| crystal | space group | system | theory | remark | result | experiment |
|---|---|---|---|---|---|---|
| ZrTi2VC4 | C2/m | biaxial ε∥ = -2.4%, (001) plane | PBEsol | - | atomic volume 10 Å^3/atom | - |
| VMo8 | I4/mmm | - | HSE06 | - | formation energy from the elements -0.1 eV atom⁻¹ | - |
| TaWV2GeSi | Pm | - | r2SCAN | - | crystal density 10.89 g/cm^3; average distance from each atom to its closest neighbor 2.510 Å; cell parameter a 6.355 Å; lattice parameter b 3.990 Å; unit-cell edge length c 6.827 Å; angle between the a and c axes of the conventional cell 90.03 deg | - |
| Ba2SrRuS6 | I4/m | at 3 GPa | PBEsol | - | relative volume change -4.314 % | - |
| C4Cl3CoO4Si | R3 | - | rVV10 | - | c33 28.51 GPa; c44 4.74 GPa; isotropic Poisson ratio (VRH) 0.337 | - |
| Sc4P2SbAsO16 | Immm | - | PBEsol | - | strong-absorption onset (α = 10 μm⁻¹) 4.488 eV; reflectivity R(λ = 589 nm) 15.35 %; 589 nm refractive index 2.285; 589 nm extinction coefficient 0.078; 193 nm refractive index 2.266; 193 nm extinction coefficient 0.818 | - |
| NbW2Mo4 | C2/m | uniaxial strain ∥ [001]: -0.8% | r2SCAN | - | cell parameter a 18.31 Å; lattice parameter b 4.505 Å; unit-cell edge length c 2.730 Å; crystal density 12.51 g/cm^3; average distance from each atom to its closest neighbor 2.719 Å; minimum distance from Mo to its nearest neighbors 2.712 Å | - |
| TaMn2In | P4/mmm | without spin polarization | LDA | doubtful: it includes the strain energy of another functional's geometry | energy referenced to the solution from a ferromagnetic initial guess 61.55 meV per Mn atom | - |
| Mg2Cu3SbO6 | R-3c | -0.8% biaxial strain in the (10-10) plane | r2SCAN | - | E_strain 1.836 meV per atom; average in-plane stress (tensile positive) -2.864 GPa | - |
| K4Au4SnGe | C2 | - | r2SCAN | - | atomic volume 28 Å^3/atom | - |
| Mg3Al2SiO8 | Cm | biaxial ε∥ = +1%, (010) plane | r2SCAN | - | electron effective mass 0.38 mₑ | - |
| WZnGa2 | I-4m2 | - | BEEF-vdW | doubtful: differences from other cells or methods may come from unequal k-meshes, smearings or other settings | polycrystalline shear modulus in the Voigt-Reuss-Hill approximation 89.07 GPa; E_Hill 220.9 GPa; c11 249.5 GPa; c12 131.3 GPa; c13 63.83 GPa; c33 263.1 GPa | - |
| Al6NAs5 | R3 | - | r2SCAN | - | bulk modulus 87 GPa | - |
| iron antimonate | C2 | - | PBEsol | - | mean bond length between the Sb site and its 4 nearest neighbours 1.897 Å | - |
| In3B3N4P2 | Amm2 | - | SCAN+rVV10 | - | N(E) within ~0.4 eV of EF 0.170 states/eV per atom | - |
| LaY5Sc2O12 | P1 | P = 9 GPa | r2SCAN | - | atomic volume 14 Å^3/atom | - |
| Li2MnSnSe4 | I-4 | - | PBEsol+DMFT | - | largest local d moment surviving at long times in the paramagnet 4.792 μ_B; maximum instantaneous local moment of a d shell 4.814 μ_B | - |
| Hf3RhNi2Al3 | P-62m | - | HSE06 | - | atomic volume 16 Å^3/atom | - |
| Al5As3Se3 | Pmm2 | P = 0.5 GPa | SevenNet-0 (machine-learned potential) | - | atomic volume 24 Å^3/atom | - |
| Ag2ReF6 | P-3m1 | - | r2SCAN | - | orientationally averaged effective hole mass (harmonic average) 5.574 mₑ; maximum site-projected spin moment 2.562 μ_B | - |
| CuAl2AsSe2 | I-4m2 | - | r2SCAN | - | orientationally averaged effective hole mass (harmonic average) 0.450 mₑ | - |
| Ba2CdF6 | I4/mmm | - | PBEsol | - | formation energy from the elements -3.3 eV atom⁻¹ | - |
| H4NI | P4/nmm | - | rev-vdW-DF2 | doubtful | unit-cell edge length c 4.351 Å | a = 6.18, c = 4.37 Å (tetragonal (B25), low-temperature phase, below -42.5 °C) |
| Au9CuAg2 | Cmmm | at 8 GPa | HISS | - | calculated band-gap energy 0.0 eV | - |
| In4HgS3 | P2/c | - | PET-MAD-S 1.6 (machine-learned potential) | - | min. optical phonon freq. at Γ (imag. as negative) 16.80 cm⁻¹ | - |
| GeSnO2Br2 | P4mm | - | r²SCAN+rVV10 | - | atomic volume 18 Å^3/atom | - |
| ScSF | P63/mmc | - | MS1 | - | atomic volume 15 Å^3/atom | - |
| Pb3Si6C | Imm2 | - | r2SCAN | - | calculated band-gap energy 0.0 eV | - |
| zinc pyrophosphate | P21/c | - | r²SCAN+D3(BJ)-ATM | doubtful: it includes the strain energy of another functional's geometry | formation energy from the elements -2.2 eV atom⁻¹ | Zn2P2O7 (C2/c): formation enthalpy = -600 kcal/mol (single crystal, 298.15 K) |
| PuGa3 | Pm-3m | - | HSE06 | - | calculated band-gap energy 0.0 eV | PuGa3 (hexagonal, Ni3Sn type, P63/mmc): band gap = 0 eV (a metal, no gap) |
| IrSn2 | Fm-3m | biaxial ε∥ = -0.75%, (110) plane | PBEsol | - | N(E) within ~0.2 eV of EF 0.425 states/eV per atom; Fermi-surface average of vF 7.629 10⁵ m/s; E_strain 1.089 meV per atom; average in-plane stress (tensile positive) -1.136 GPa | - |
| SrCa4Ag5 | P4/mmm | - | HSE06 | - | N(E) within ~0.2 eV of EF 0.622 states/eV per atom | - |